First-principles data

cubic BaSrTi2O6 (Fm-3m, #225), +3% uniaxial strain along [111], other dimensions held; mBJ; theoretical band gap: 2.6 eV [measured: Ba0.5Sr0.5TiO3 (alloy, Pm-3m): optical gap = 3.05 eV (film, spin-coated at 5500 rpm on Si(100), annealed 850 C, reflectance Tauc plot)]
monoclinic MgZnCl4 (P2/m, #10); PET-OMat-S+D3(BJ) (machine-learned potential); volume: 22 Å³ per atom
orthorhombic BaSrHfTiO6 (Pmm2, #25); PBEsol; mean electron mass: 0.63 electron masses
orthorhombic KLaTi2O6 (Amm2, #38); PBEsol (remark: doubtful); shear modulus (Hill average): 88.24 GPa; Young's modulus (Hill average): 224.4 GPa; Poisson's ratio (Hill average): 0.271; longitudinal speed of sound in a polycrystal: 7.343 km/s; transverse speed of sound in a polycrystal: 4.113 km/s; elastic Debye temperature: 599.2 K
hexagonal SnGe (P63mc, #186), +1.2% uniaxial strain along [0001]; MACE-MPA-0 (machine-learned potential); energy relative to the unstrained cell: 1.167 meV/atom; uniaxial stress, positive in tension: 1.068 GPa
trigonal MgCdZnSe3 (P3m1, #156); PBEsol; density: 4.750 g/cm³; mean distance to the nearest neighbour: 2.520 Å; lattice constant a: 4.156 Å; lattice constant c: 10.26 Å; mean distance from the Se site to its 4 nearest neighbours: 2.554 Å
monoclinic SnZnSi2O6 (C2/c, #15), +0.75% biaxial strain in the (100) plane; rSCAN; mean electron mass: 1.15 electron masses
Ge3Si3N8 (C2), -3% biaxial strain in the (100) plane, other dimensions held; PBEsol; theoretical smallest direct gap: 3.478 eV